the (010) monoclinic LaTaO$_4$ surface (P2/c, #13) (slab thickness = 11.3 Å) was studied in r²SCAN, where its electron affinity χ equals 2.6 eV. Within PBE+D3(BJ), a nanosheet of trigonal ZrTe$_2$ (P$\bar{3}$m1, #164) (3-layer-thick film) is found to have an energy of cleavage of 0.6 J m-2. Within revPBE, the (0001) surface of C40 TaSi2 (P6422) (6.6 Å film) is found to have an electron work function of 4.1 eV. Measurements on TaSi2 (P6222) find a work function of 4.71 eV (298 K). Within PBE+D4, tetragonal KNa$_2$SbS$_4$ (I$\bar{4}$2m, #121) is found to have a formation energy from the elements of -0.9 eV per atom.